LC-ωPBE predicts that As2S2Te [#160] has a calculated band gap of 5.31 eV.